First-principles data

r2SCAN+U predicts that γ-Fe2SiO4 in Fd-3m has a magnetisation μ_0M of 0.00 T and a ferromagnetic stabilization energy relative to the lowest competing magnetic order of -10 meV per magnetic atom.